First-principles data

crystal; space group; functional; result
Ga4 Sc3 Zn2; C2/m, #12; DFT-r2SCAN; "nearest-neighbour Zn–Ga distance 2.45 angstrom; nearest-neighbour Sc–Zn distance 2.94 angstrom; nearest-neighbour Sc–Ga distance 2.95 angstrom"
Pt1 S4 Sn1; C2/m, #12; r²SCAN+rVV10; "nearest-neighbour Pt–S distance 2.39 angstrom; nearest-neighbour Sn–S distance 2.55 angstrom"
Ca2 Cu3 O5; Immm, #71; r²SCAN+U; "nearest-neighbour Cu–O distance 1.91 angstrom; nearest-neighbour Ca–O distance 2.48 angstrom"
Se5 Sr1 Th2; P21/c, #14; r²SCAN+rVV10; "nearest-neighbour Th–Se distance 2.84 angstrom; nearest-neighbour Sr–Se distance 3.10 angstrom"
Cs2Rb2P2O7; C2/m; DFT-r2SCAN; "nearest-neighbour P–O distance 1.51 angstrom; nearest-neighbour Cs–O distance 2.95 angstrom; nearest-neighbour Rb–O distance 3.03 angstrom"
Ge2 Mn1 Na4 Se6; C2, #5; DFT-r2SCAN; "nearest-neighbour Ge–Se distance 2.35 angstrom; nearest-neighbour Mn–Se distance 2.75 angstrom; nearest-neighbour Na–Se distance 2.94 angstrom"
Ag1 Cl2 Rb1; Cmcm, #63; r²SCAN+rVV10; "nearest-neighbour Ag–Cl distance 2.54 angstrom; nearest-neighbour Rb–Cl distance 3.28 angstrom"
Al4 La1 Ni1 Pt2; R-3m, #166; DFT-r2SCAN; "nearest-neighbour Ni–Al distance 2.45 angstrom; nearest-neighbour Pt–Al distance 2.53 angstrom; nearest-neighbour La–Al distance 3.21 angstrom"
Ge2 Np1 Se6 Tl3; C2/m, #12; r²SCAN+rVV10; "nearest-neighbour Ge–Se distance 2.77 angstrom; nearest-neighbour Np–Se distance 2.80 angstrom; nearest-neighbour Tl–Se distance 3.24 angstrom"
Ba1 N3 Ni1; C2/m, #12; DFT-r2SCAN; "smallest nitrogen–nitrogen separation d_min 1.15 angstrom; nearest-neighbour Ni–N distance 1.68 angstrom; nearest-neighbour Ba–N distance 2.64 angstrom"
Al1 Pd2 Ti1; P4/mmm, #123; DFT-r2SCAN; "nearest-neighbour Pd–Al distance 2.60 angstrom; nearest-neighbour Pd–Ti distance 2.81 angstrom"
Mg2ZrPt9; P4/mmm; DFT-r2SCAN; "nearest-neighbour Mg–Pt distance 2.76 angstrom; smallest platinum–platinum separation d_min 2.78 angstrom; nearest-neighbour Zr–Pt distance 2.80 angstrom"
F6 K1 Li1 Re1; P-31c, #163; DFT-r2SCAN; "nearest-neighbour Re–F distance 1.96 angstrom; nearest-neighbour Li–F distance 2.04 angstrom; nearest-neighbour K–F distance 2.64 angstrom"
Li3 Nb4 O12 V1; P1, #1; r²SCAN+U; "nearest-neighbour Nb–O distance 1.87 angstrom; nearest-neighbour Li–O distance 2.01 angstrom; nearest-neighbour V–O distance 2.10 angstrom"
Ag1 Au2 Ga2 Sc1; P-3m1, #164; DFT-r2SCAN; "nearest-neighbour Au–Ga distance 2.57 angstrom; nearest-neighbour Ag–Ga distance 2.96 angstrom; nearest-neighbour Sc–Au distance 2.98 angstrom"
Ga3 Pd2 Sr2; C2/m, #12; DFT-r2SCAN; "nearest-neighbour Pd–Ga distance 2.55 angstrom; nearest-neighbour Sr–Pd distance 3.09 angstrom"